Computed values

At the r2SCAN level, CrFe2Pt (I4/mmm) shows an average imaginary part of the interband relative permittivity (800–2500 nm) of 17. According to r2SCAN, Ir5Ru2Mn (I4/mmm) has an average Bader charge of Mn of 1.00 e, an average Bader charge of Ru of 0.29 e and an average Bader charge of Ir of -0.32 e.